Calculated properties

At the DFT-LDA level, ordered Sr0.5Ca0.5MgO4 (space group P-1) shows a conduction-band effective mass of 1.71 m_0.

According to revTPSS, ordered Hf0.5Zr0.5GeO4 (space group P422) (remark: doubtful) has a conduction-band effective mass of 1.29 m_0.

According to GFN1-xTB (tight binding), SnGeSi22 (space group P1) (remark: doubtful) has a conduction-band effective mass of 0.38 m_0.

According to DFT (PBEsol), an isolated sheet of Sn3MgO4 has a conduction-band effective mass of 0.53 m_0.

At the DFT (PBE) level, B2PN (space group Cm) shows a conduction-band effective mass of 0.43 m_0.

At the optB88-vdW level, an isolated sheet of ordered PbSe0.625S0.375 shows a conduction-band effective mass of 0.15 m_0.

According to DFT (PBEsol), ordered Mg2.5Zn0.5Al2N4 (space group P1) has a conduction-band effective mass of 0.26 m_0.

At the DFT-LDA level, MnSb2F12 (space group P-1) shows a conduction-band effective mass of 0.71 m_0.

According to AM05, Ag2TaSbO6 (space group R-3) has a conduction-band effective mass of 0.51 m_0.

According to DFT (PBE), ordered In0.8Al0.2P0.6As0.4 (space group R3m) has a conduction-band effective mass of 0.07 m_0.

According to DFT-LDA, YTaO4 (yttrium tantalate) (space group P21) has a conduction-band effective mass of 1.38 m_0.

At the DFT (PBEsol) level, Zn2CdSSe2 (space group P1) shows a conduction-band effective mass of 0.10 m_0.

According to PBE+D3, an isolated sheet of InTe (indium monotelluride) (space group R3m) (layer number N = 1) (remark: doubtful) has a conduction-band effective mass of 0.15 m_0.

At the MS2 level, an isolated sheet of germanane (germanium monohydride) (space group P-3m1) (2-layer-thick film) shows a conduction-band effective mass of 0.07 m_0.

At the rev-vdW-DF2 level, a sheet of α-GeSe (space group Pnma) (1 layer) (remark: doubtful) shows a conduction-band effective mass of 0.19 m_0.

According to DFT (PBE), an isolated sheet of WSTe (space group P-3m1) (2-layer-thick film) has a conduction-band effective mass of 0.59 m_0.

At the revPBE level, ordered Cs0.5Rb0.5H2PO4 (space group Pm) shows a conduction-band effective mass of 0.51 m_0.

According to DFT (PBEsol), an isolated sheet of HfS2 (hafnium disulfide) has a conduction-band effective mass of 0.40 m_0.

According to DFT (PBEsol), Na2CdS2 (space group Ibam) has a conduction-band effective mass of 0.23 m_0.

According to DFT (PBEsol), TiSiCO6 (space group P2) (remark: doubtful) has a conduction-band effective mass of 2.48 m_0.

At the PBE+D3(BJ) level, Mg6SSe2Te3 (space group Cm) shows a conduction-band effective mass of 0.20 m_0.

According to GLLB-SC, ordered GaTe0.25Se0.75 (space group Cm) has a conduction-band effective mass of 0.16 m_0.

At the PBE+D3(BJ) level, Sb4S3Te3 (space group P1) shows a conduction-band effective mass of 0.24 m_0.

At the revTPSS level, Sn2GeSeTe2 (space group P3m1) (remark: doubtful: the gap is so narrow that the bands may be inverted) shows a conduction-band effective mass of 0.13 m_0.

At the r2SCAN meta-GGA level, SiGe2S6 (space group C2) shows a conduction-band effective mass of 0.55 m_0.

At the DFT (PBEsol) level, SnGeSiN4 (space group Cc) shows a conduction-band effective mass of 0.22 m_0.

According to DFT-LDA, Ga6TeS2Se3 (space group P321) has a conduction-band effective mass of 0.11 m_0.

According to AM05, ordered Li2GeSe2.5S0.5 (space group P1) has a conduction-band effective mass of 0.43 m_0.

According to MS2, an isolated sheet of WS2 (tungsten disulfide) (space group P63/mmc) (layer number N = 1) has a conduction-band effective mass of 0.32 m_0.

According to DFT-LDA, ordered Sn0.5Ge0.5S0.25Se0.75 (space group Pm) has a conduction-band effective mass of 0.21 m_0.

At the DFT (PBE) level, Al2InGa2P5 (space group Imm2) shows a conduction-band effective mass of 0.18 m_0.

According to WC, ordered AlAs0.25P0.75 (space group P-43m) has a conduction-band effective mass of 0.30 m_0.